Calculated properties

formula & system & theory & remark & result \\
\hline
amorphous multicomponent oxide with In, Ga and Zn cations in a mole ratio of 10:1:1 & In atom (bonded to 6 O; 3.96 Å from the defect) at interstitial H (charge -1; as H on metal; nearest metals In at 1.8 Å, Zn at 2.2 Å, In at 2.8 Å, In at 3.2 Å and In at 3.2 Å) & HSE06 on r²SCAN geometries & such values missed their lab check, which had only other elements; a learned potential made the glass; usually not the lowest form at this charge; includes a lasting rearrangement of the glass & ¹¹⁵In quadrupole coupling C_Q (eQV_zz/h) 282 MHz \\
amorphous indium-gallium oxide (1:2 In:Ga) & In atom (with a share of the trapped electrons; neighbours O at 2.06, 2.28, 2.43 and 2.48 Å; nearest metal Ga at 2.70 Å; 1.53 Å from the defect) at an O vacancy (charge 0; the missing O was bonded to 1 In and 2 Ga; nearest metals Ga at 1.5 Å, In at 1.5 Å, Ga at 2.5 Å, Ga at 3.3 Å and In at 3.4 Å) & HSE06 on r²SCAN geometries & such values missed their lab check, which had only other elements; a learned potential made the glass & ¹¹⁵In quadrupole coupling C_Q (eQV_zz/h) -408 MHz; EFG asymmetry parameter η 0.59 \\
amorphous multicomponent oxide with In, Ga and Zn cations in a mole ratio of 3:2:1 & In atom (bonded to 5 O; 3.56 Å from the defect) at an O vacancy (charge +2; the missing O was bonded to 4 In; nearest metals In at 2.3 Å, In at 2.4 Å, In at 2.6 Å, In at 2.7 Å and Ga at 3.3 Å) & DFT (r2SCAN) & such values missed their lab check, which had only other elements; a learned potential made the glass; the structure isn't a minimum in HSE06 & ¹¹⁵In quadrupole coupling C_Q (eQV_zz/h) -196 MHz; EFG asymmetry parameter η 0.47 \\
amorphous multicomponent oxide with In, Ga and Zn cations in a mole ratio of 1:3:2 & In atom (bonded to 4 O and 1 H; to 6 O without the defect; 1.91 Å from the defect) at interstitial H (charge -1; as H on metal; nearest metals Ga at 1.8 Å, In at 1.9 Å, Ga at 3.1 Å, Ga at 3.3 Å and Ga at 3.3 Å) & HSE06 on r²SCAN geometries & such values missed their lab check, which had only other elements; a learned potential made the glass; usually not the lowest form at this charge; includes a lasting rearrangement of the glass & ¹¹⁵In quadrupole coupling C_Q (eQV_zz/h) -293 MHz \\